DFT results

1. Pca2₁ Hf$_{0.5}$Zr$_{0.5}$O$_{2}$ with 3.12% Zn on cation sites, compensated by vacancies on 1.56% of O sites, polar-phase (111) in-plane lattice, ε$_{∥}$ = -2%, this phase in its lowest-energy epitaxial orientation, single quasirandom Zr$_{16}$Hf$_{15}$ZnO$_{63}$ supercell: r²SCAN+rVV10 average Bader charge of Zn 1.38 e, average Bader charge of Hf 2.72 e, average Bader charge of Zr 2.69 e, average Bader charge of O -1.35 e